DFT results

Task: estimate the r²SCAN+U result for triclinic InPuSn2Br8 (P-1, #2).
Answer: sizes of spin moments (with spin-orbit coupling, Pu) 4.66 μB and net spin moment (with spin-orbit coupling) 4.86 μB per formula unit

Q: What does r2SCAN meta-GGA give for monoclinic Mg8IrGa2 (C2/m, #12)?
A: The nearest neighbours (Mg–Ir) is 2.64 Å and the nearest neighbours (Mg–Ga) is 2.78 Å.

Q: What does r²SCAN+rVV10 give for orthorhombic Cs2Cu2HfSe4 (C222, #21)?
A: The computed least direct gap is 2.17 eV and the computed band gap with spin-orbit coupling is 2.01 eV.

Task: estimate the r2SCAN meta-GGA result for orthorhombic La3Mg3Zn8 (Immm, #71).
Answer: mean Bader charge (La) 1.34 e and mean Bader charge (Zn) -0.86 e

Task: estimate the r2SCAN meta-GGA result for CuZnS2 (P-4m2).
Answer: plasma frequency 3.65 eV, rms Fermi velocity 3.64 ×10⁵ m/s, resistivity times mean free path 14.9 ×10⁻¹⁶ Ω m², lowest plasma frequency 2.97 eV, highest plasma frequency 3.95 eV and resistivity times mean free path along best axis 13.0 ×10⁻¹⁶ Ω m²

Q: What does r²SCAN+rVV10 give for orthorhombic Rb3IrO2 (Pnnm, #58)?
A: The nearest neighbours (Ir–O) is 1.89 Å and the nearest neighbours (Rb–O) is 2.70 Å.

Q: What does r2SCAN meta-GGA give for LaIr6Sn4 (P-6m2)?
A: The bulk modulus is 188 GPa.

Task: estimate the HSE06 hybrid DFT result for orthorhombic LiBr·H2O (Pmma, #51).
Answer: computed least direct gap 5.89 eV and computed band gap with spin-orbit coupling 5.75 eV

Q: What does r2SCAN meta-GGA give for rhombohedral Bi6UO12 (R-3, #148)?
A: The volume is 16 Å³ per atom.

Task: estimate the HSE06 hybrid DFT result for orthorhombic RbTiBr5 (Imm2, #44).
Answer: computed least direct gap 2.99 eV and computed band gap with spin-orbit coupling 2.88 eV

Task: estimate the r²SCAN shifted to the HSE06 gap result for rhombohedral Zn3TeO6 (R-3, #148).
Answer: refractive index at long wavelengths 1.93, electronic permittivity 3.71, refractive index at 589 nm 1.96, birefringence at long wavelengths 0.004, birefringence at 589 nm 0.004 and Abbe number 35

Task: estimate the r²SCAN+rVV10 shifted to the HSE06 gap result for RbK2TeF (P4/mmm).
Answer: refractive index at 589 nm (across c) 1.98 and refractive index at 589 nm (along c) 2.01